DFT results

Calculations on alpha-Ti (under biaxial strain of +0.8% in the (0001) plane) with DFT (PBE) yield a density of states within about 0.2 eV of the Fermi level of 1.102 states/eV per atom, a mean Fermi velocity of 2.700 10⁵ m/s, an energy relative to the unstrained cell of 1.351 meV/atom and a mean in-plane stress, positive in tension of 1.509 GPa.
Calculations on RbTlBi2O4 (C2) with MACE-MPA-0 (machine-learned potential) yield a volume of 25 Å³ per atom.